Computed values

| Formula | System | Functional | Remark | O 1s BE shift vs. mean O BE of the defect-free film [eV] |
|---|---|---|---|---|
| amorphous InGaZnO4 | O atom (neighbours Zn at 1.89 Å (which has 4 O), Zn at 1.91 Å (3 O), In at 2.07 Å (5 O); 2.46 Å from the defect) at an O vacancy (charge 0; the missing O was bonded to 1 In, 1 Ga and 1 Zn; nearest metals In at 1.4 Å, Ga at 1.6 Å, Zn at 2.3 Å, Zn at 2.8 Å and Zn at 3.0 Å) | r2SCAN ΔSCF | not checked against measurements; a learned potential made the glass | -0.16 |